DFT results

We ran MACE-MPA-0 (machine-learned potential) on tetragonal Na2SrMgBi2 [P-4m2, #115] and found that its bulk modulus is 20 GPa.

When AgCuCdGeSe2S2 [C2] is calculated with r²SCAN+rVV10, the volume per atom is 22.6 Å^3/atom.